Simulation summary

Sb2Te5, neutral Sb-on-Te antisite (4-fold site) in a sheet, 35-atom cell
functional: HSE06
electron affinity: 5.0 eV